{"compound": "Si–N bond cleavage in water of the SiON model cluster Si(OSiH3)3–NHSiH3 by F⁻ accompanied by NH4⁺", "system": "explicit solvation by 3 extra waters, 1 molar etchant in preassociated form, associative channel", "method": "ωB97M-V/SMD//B3LYP-D4", "remark": "this method missed its lab check; ωB97M-V's Si-N barriers are far below those from measured etch rates", "gas-phase electronic energy component of the Gibbs free energy of activation at 25 °C [kJ mol⁻¹]": -52.3, "solvation contribution to the Gibbs free energy of activation (implicit solvent, 25 °C) [kJ mol⁻¹]": 33.4, "zero-point correction to the Gibbs free energy barrier at 25 °C [kJ mol⁻¹]": 6.0, "thermal contribution to the activation enthalpy (excluding zero-point energy) at 25 °C [kJ mol⁻¹]": -4.1, "entropic component of the activation free energy (−TΔS, 25 °C) [kJ mol⁻¹]": 68.1}
{"compound": "the aqueous cleavage of the Si-O bond of Si(CH3)2(OH)-OSiH3 (a cluster model of a low-k organosilicate) by OH⁻ with N(CH3)4⁺", "system": "3 further explicit waters, etchant at 1 mol/L, its parts already together, associative path", "method": "ωB97M-V/SMD//B3LYP-D4", "remark": "this method missed its lab check", "gas-phase electronic energy component of the Gibbs free energy of activation at 25 °C [kJ mol⁻¹]": 30.6, "solvation contribution to the Gibbs free energy of activation (implicit solvent, 25 °C) [kJ mol⁻¹]": 29.9, "zero-point correction to the Gibbs free energy barrier at 25 °C [kJ mol⁻¹]": -2.4, "thermal contribution to the activation enthalpy (excluding zero-point energy) at 25 °C [kJ mol⁻¹]": -3.1, "entropic component of the activation free energy (−TΔS, 25 °C) [kJ mol⁻¹]": 7.0}
{"compound": "reaction of the HF2⁻ anion with SiF3–OSiH3 (model compound for SiO2) that cleaves the Si–O linkage in water", "system": "associative pathway, 2 additional explicit waters, etchant concentration 1 mol/L", "method": "ωB97M-V/SMD//B3LYP-D4", "remark": "this method missed its lab check; rough, as its top isn't a saddle", "gas-phase electronic energy component of the Gibbs free energy of activation at 25 °C [kJ mol⁻¹]": -44.5, "solvation contribution to the Gibbs free energy of activation (implicit solvent, 25 °C) [kJ mol⁻¹]": 19.6, "zero-point correction to the Gibbs free energy barrier at 25 °C [kJ mol⁻¹]": 3.0, "thermal contribution to the activation enthalpy (excluding zero-point energy) at 25 °C [kJ mol⁻¹]": 2.4, "entropic component of the activation free energy (−TΔS, 25 °C) [kJ mol⁻¹]": 45.7}
{"compound": "Y-O cleavage reaction in the wet etch of Y silicate by aqueous HF2⁻ (model cluster Y(OH)2(H2O)-OSi(OH)3)", "system": "3 additional explicit water molecules, 1 M etchant, pathway in which the metal first binds the incoming group", "method": "ωB97M-V/SMD//B3LYP-D4", "remark": "this method missed its lab check; the metal has fewer neighbors than in many solids, so may react far more easily than its film; the metal may hold too few waters; ωB97M-V's barriers on metals are below measured ones; forms with a further bridge, which can be much lower, were left out", "gas-phase electronic energy component of the Gibbs free energy of activation at 25 °C [kJ mol⁻¹]": 49.1, "solvation contribution to the Gibbs free energy of activation (implicit solvent, 25 °C) [kJ mol⁻¹]": -15.4, "thermal contribution to the activation enthalpy (excluding zero-point energy) at 25 °C [kJ mol⁻¹]": -2.3, "entropic component of the activation free energy (−TΔS, 25 °C) [kJ mol⁻¹]": 4.6}
{"compound": "Si–N bond cleavage by aqueous H2PO4⁻ in the silicon nitride cluster model Si(OH)3-NHSi(OH)3", "system": "associative pathway, 3 additional explicit waters, etchant concentration 1 mol/L", "method": "ωB97M-V/SMD//B3LYP-D4", "remark": "this method missed its lab check; ωB97M-V's Si-N barriers are far below those from measured etch rates", "gas-phase electronic energy component of the Gibbs free energy of activation at 25 °C [kJ mol⁻¹]": 83.6, "solvation contribution to the Gibbs free energy of activation (implicit solvent, 25 °C) [kJ mol⁻¹]": -38.6, "zero-point correction to the Gibbs free energy barrier at 25 °C [kJ mol⁻¹]": 8.1, "thermal contribution to the activation enthalpy (excluding zero-point energy) at 25 °C [kJ mol⁻¹]": -5.6, "entropic component of the activation free energy (−TΔS, 25 °C) [kJ mol⁻¹]": 12.1}
{"compound": "neutral Cd–Se bond hydrolysis in Cd(OH)(H2O)2–SeH (CdSe cluster model) in water", "system": "model with 3 extra explicit waters, bond hydrolysis in pure water", "method": "ωB97M-V/SMD//B3LYP-D4", "remark": "this method missed its lab check; the metal has fewer neighbors than in many solids, so may react far more easily than its film; the metal may hold too few waters; ωB97M-V's barriers on metals are below measured ones", "gas-phase electronic energy component of the Gibbs free energy of activation at 25 °C [kJ mol⁻¹]": 113.9, "solvation contribution to the Gibbs free energy of activation (implicit solvent, 25 °C) [kJ mol⁻¹]": -49.0, "zero-point correction to the Gibbs free energy barrier at 25 °C [kJ mol⁻¹]": -7.8, "thermal contribution to the activation enthalpy (excluding zero-point energy) at 25 °C [kJ mol⁻¹]": 1.5, "entropic component of the activation free energy (−TΔS, 25 °C) [kJ mol⁻¹]": -3.4}
{"compound": "the aqueous cleavage of the Si-H bond of Si(SiH3)3-H (a cluster model of silicon) by F⁻", "system": "1 further explicit water, etchant at 1 mol/L, associative path", "method": "ωB97M-V/SMD//B3LYP-D4", "remark": "this method missed its lab check; with so few waters the barrier may be far off", "gas-phase electronic energy component of the Gibbs free energy of activation at 25 °C [kJ mol⁻¹]": 23.8, "solvation contribution to the Gibbs free energy of activation (implicit solvent, 25 °C) [kJ mol⁻¹]": 38.7, "zero-point correction to the Gibbs free energy barrier at 25 °C [kJ mol⁻¹]": -28.1, "thermal contribution to the activation enthalpy (excluding zero-point energy) at 25 °C [kJ mol⁻¹]": 5.1, "entropic component of the activation free energy (−TΔS, 25 °C) [kJ mol⁻¹]": 32.1}
{"compound": "Si–Ge bond cleavage in SiH2(OH)-GeH3 (a cluster model of SiGe) by F⁻ in aqueous solution", "system": "associative pathway, 3 additional explicit waters, etchant concentration 1 mol/L", "method": "ωB97M-V/SMD//B3LYP-D4", "remark": "this method missed its lab check; rough, as its top isn't a saddle; ωB97M-V's barriers for Ge and SiGe are far above those from measured etch rates", "gas-phase electronic energy component of the Gibbs free energy of activation at 25 °C [kJ mol⁻¹]": -111.7, "solvation contribution to the Gibbs free energy of activation (implicit solvent, 25 °C) [kJ mol⁻¹]": 74.9, "zero-point correction to the Gibbs free energy barrier at 25 °C [kJ mol⁻¹]": 12.1}
{"compound": "aqueous cleavage of the Hf-O bond in Hf(OH)3-OZr(OH)3 (cluster model of doped or mixed HfO2) by OH⁻", "system": "3 extra explicit H2O, [etchant] = 1 M, hydrolysis pathway", "method": "ωB97M-V/SMD//B3LYP-D4", "remark": "this method missed its lab check; the metal has fewer neighbors than in many solids, so may react far more easily than its film; the metal may hold too few waters; ωB97M-V's barriers on metals are below measured ones; forms with a further bridge, which can be much lower, were left out", "gas-phase electronic energy component of the Gibbs free energy of activation at 25 °C [kJ mol⁻¹]": 71.6, "solvation contribution to the Gibbs free energy of activation (implicit solvent, 25 °C) [kJ mol⁻¹]": -20.8, "zero-point correction to the Gibbs free energy barrier at 25 °C [kJ mol⁻¹]": 6.3, "thermal contribution to the activation enthalpy (excluding zero-point energy) at 25 °C [kJ mol⁻¹]": -5.3, "entropic component of the activation free energy (−TΔS, 25 °C) [kJ mol⁻¹]": 10.6}
{"compound": "aqueous cleavage of the Si-Si bond of Si(OH)-Si at a corner of a ten-atom silicon cage capped with H, as on a (111) face (a cluster model of silicon), by OH⁻ with N(CH3)4⁺", "system": "3 more waters included explicitly, 1 mol dm⁻³ etchant with its components already associated, proceeds directly with no adduct", "method": "ωB97M-V/SMD//B3LYP-D4", "remark": "this method missed its lab check; a lower path may exist", "gas-phase electronic energy component of the Gibbs free energy of activation at 25 °C [kJ mol⁻¹]": 63.7, "solvation contribution to the Gibbs free energy of activation (implicit solvent, 25 °C) [kJ mol⁻¹]": 8.2, "zero-point correction to the Gibbs free energy barrier at 25 °C [kJ mol⁻¹]": -9.9, "thermal contribution to the activation enthalpy (excluding zero-point energy) at 25 °C [kJ mol⁻¹]": -4.7, "entropic component of the activation free energy (−TΔS, 25 °C) [kJ mol⁻¹]": 10.8}
{"compound": "reaction of HBr with GaCl2(H2O)–AsH2 (model compound for GaAs) that cleaves the Ga–As linkage in aqueous solution", "system": "route starting with metal binding of the new group, in 1 M pre-associated etchant with 3 extra explicit solvent waters", "method": "ωB97M-V/SMD//B3LYP-D4", "remark": "this method missed its lab check; the metal has fewer neighbors than in many solids, so may react far more easily than its film; the metal may hold too few waters; ωB97M-V's barriers on metals are below measured ones", "gas-phase electronic energy component of the Gibbs free energy of activation at 25 °C [kJ mol⁻¹]": 34.0, "solvation contribution to the Gibbs free energy of activation (implicit solvent, 25 °C) [kJ mol⁻¹]": 20.3, "zero-point correction to the Gibbs free energy barrier at 25 °C [kJ mol⁻¹]": -11.2, "thermal contribution to the activation enthalpy (excluding zero-point energy) at 25 °C [kJ mol⁻¹]": -1.2, "entropic component of the activation free energy (−TΔS, 25 °C) [kJ mol⁻¹]": 3.0}
{"compound": "V–O bond cleavage in VO(OH)2-OVO(OH)2 (a cluster model of V2O5) by F⁻ in aqueous solution", "system": "3 additional explicit water molecules, 1 M etchant, pathway in which the metal first binds the incoming group", "method": "ωB97M-V/SMD//B3LYP-D4", "remark": "this method missed its lab check; the vibrations don't confirm a saddle; the metal has fewer neighbors than in many solids, so may react far more easily than its film; the metal may hold too few waters; ωB97M-V's barriers on metals are below measured ones; forms with a further bridge, which can be much lower, were left out", "gas-phase electronic energy component of the Gibbs free energy of activation at 25 °C [kJ mol⁻¹]": 103.6, "solvation contribution to the Gibbs free energy of activation (implicit solvent, 25 °C) [kJ mol⁻¹]": -77.5, "zero-point correction to the Gibbs free energy barrier at 25 °C [kJ mol⁻¹]": 7.0, "thermal contribution to the activation enthalpy (excluding zero-point energy) at 25 °C [kJ mol⁻¹]": -5.0, "entropic component of the activation free energy (−TΔS, 25 °C) [kJ mol⁻¹]": 13.3}
{"compound": "the aqueous cleavage of the Sc-N bond of ScCl2(H2O)-NHSc(OH)2(H2O) (a cluster model of ScN) by HF2⁻", "system": "3 further explicit waters, etchant at 1 mol/L, a path on which the metal first binds the new group", "method": "ωB97M-V/SMD//B3LYP-D4", "remark": "this method missed its lab check; rough, as its top isn't a saddle; the metal has fewer neighbors than in many solids, so may react far more easily than its film; the metal may hold too few waters; ωB97M-V's barriers on metals are below measured ones; forms with a further bridge, which can be much lower, were left out", "gas-phase electronic energy component of the Gibbs free energy of activation at 25 °C [kJ mol⁻¹]": 72.9, "solvation contribution to the Gibbs free energy of activation (implicit solvent, 25 °C) [kJ mol⁻¹]": -4.6, "zero-point correction to the Gibbs free energy barrier at 25 °C [kJ mol⁻¹]": -7.3, "thermal contribution to the activation enthalpy (excluding zero-point energy) at 25 °C [kJ mol⁻¹]": -1.3, "entropic component of the activation free energy (−TΔS, 25 °C) [kJ mol⁻¹]": 1.1}
{"compound": "H3PO4-assisted hydrolysis of the Ge-H bond in GeH2(GeH3)-H, a Ge cluster model, in water", "system": "explicit solvation by 3 extra waters, 1 molar etchant, direct channel, not via an adduct", "method": "ωB97M-V/SMD//B3LYP-D4", "remark": "this method missed its lab check; ωB97M-V's barriers for Ge and SiGe are far above those from measured etch rates", "gas-phase electronic energy component of the Gibbs free energy of activation at 25 °C [kJ mol⁻¹]": 113.2, "solvation contribution to the Gibbs free energy of activation (implicit solvent, 25 °C) [kJ mol⁻¹]": -5.5, "zero-point correction to the Gibbs free energy barrier at 25 °C [kJ mol⁻¹]": -2.6, "thermal contribution to the activation enthalpy (excluding zero-point energy) at 25 °C [kJ mol⁻¹]": 0.8, "entropic component of the activation free energy (−TΔS, 25 °C) [kJ mol⁻¹]": 49.6}
{"compound": "hydrolysis of Al(OH)2(H2O)–NHAl(OH)2(H2O) (a cluster mimicking AlN) at the Al–N bond promoted by NH3(aq)", "system": "3 extra explicit H2O, [etchant] = 1 M, hydrolysis pathway", "method": "ωB97M-V/SMD//B3LYP-D4", "remark": "this method missed its lab check; the metal has fewer neighbors than in many solids, so may react far more easily than its film; the metal may hold too few waters; ωB97M-V's barriers on metals are below measured ones; forms with a further bridge, which can be much lower, were left out", "gas-phase electronic energy component of the Gibbs free energy of activation at 25 °C [kJ mol⁻¹]": 24.5, "solvation contribution to the Gibbs free energy of activation (implicit solvent, 25 °C) [kJ mol⁻¹]": 25.6, "zero-point correction to the Gibbs free energy barrier at 25 °C [kJ mol⁻¹]": -6.1, "thermal contribution to the activation enthalpy (excluding zero-point energy) at 25 °C [kJ mol⁻¹]": -2.2, "entropic component of the activation free energy (−TΔS, 25 °C) [kJ mol⁻¹]": 5.3}
{"compound": "the aqueous cleavage of the Si-H bond of Si(OH)-H on an edge of a ten-atom cage cut from silicon and capped with H, as on a (100) face (a cluster model of silicon) by OH⁻ with N(CH3)4⁺", "system": "3 further explicit waters, etchant at 1 mol/L, its parts already together, associative path", "method": "ωB97M-V/SMD//B3LYP-D4", "remark": "this method missed its lab check", "gas-phase electronic energy component of the Gibbs free energy of activation at 25 °C [kJ mol⁻¹]": 12.5, "solvation contribution to the Gibbs free energy of activation (implicit solvent, 25 °C) [kJ mol⁻¹]": 54.0, "zero-point correction to the Gibbs free energy barrier at 25 °C [kJ mol⁻¹]": -15.5, "thermal contribution to the activation enthalpy (excluding zero-point energy) at 25 °C [kJ mol⁻¹]": 1.2, "entropic component of the activation free energy (−TΔS, 25 °C) [kJ mol⁻¹]": -3.9}